formula	system	theory	remark	result
the gas-phase reaction Zr(NMe2)3(OtBu) → Zr(NMe2)3(OH) + Me2C=CH2	-	ωB97M-V//PBE0-D3(BJ)	not checked against measurements	enthalpy of reaction at 298 K 73.4 kJ/mol; ΔG (298 K, 1 bar) 12 kJ/mol; ΔG (500 K, 1 bar) -32 kJ/mol; ΔG (700 K, 1 bar) -77 kJ/mol
corundum-type gallium(III) oxide	N_{O} center, q = -1, without phonon-carrier scattering, orientational average	PBEsol (partly with r²SCAN force constants) + T-matrix and Boltzmann transport	the same calculation in r2SCAN missed its lab check on dopants that give free carriers; the defect's scattering is probably a little low	lattice thermal conductivity at 300 K for a defect concentration of 1 × 10¹⁷ cm⁻³ 15.3 W/m·K; κph (T = 300 K, n_def = 1 × 10¹⁸ cm⁻³) 15.2 W/m·K; κ_lat(300 K) at a defect concentration of 1×10¹⁹ cm⁻³ 15.2 W/m·K; 300 K lattice thermal conductivity at a defect density of 1E20 cm-3 14.9 W/m·K; κL at 300 K with 1 × 10²¹ defects/cm³ 12.9 W/m·K
N_O defect in a-In-Zn-O (In/Zn = 1/5)	mean across 3 sites, local environment of the replaced O: 2 × In + 2 × Zn	HSE06 hybrid DFT	a learned potential made the glass; not checked against measurements, and a related check on crystals missed; the RPA puts such levels lower in energy	(-1/+1) level's depth below the conduction band minimum 0.60 eV
gadolinium-doped wurtzite AlN (8.33% of cation sites)	fully relaxed, single Al44Gd4N48 SQS, single domain	r²SCAN+rVV10	-	clamped-ion e33 -0.48 C/m2; internal-strain term of e33 2.09 C/m2; frozen-ion elastic constant C33 438 GPa